formula & symmetry & method & result \\
\hline
SnH6S2Cl6 & P213 & r2SCAN+rVV10 & average volume per atom 17.8 A^3/atom \\
antiperovskite AuCa$_3$N & - & r2SCAN & elastic shear modulus 32 GPa; Young's modulus E 82 GPa \\
CaTi$_{2}$SnO$_{6}$ & Amm2 & r2SCAN with the gap of HSE06, with independent particles & extinction coefficient κ of the film at a wavelength of 633 nm 0.00; refractive index n of the film at 633 nm 2.27 \\
wurtzite AlSb & - & DD-RSH-CAM with spin-orbit coupling & calculated excess of the smallest direct bandgap over the fundamental bandgap at the DD-RSH-CAM level 0.00 eV \\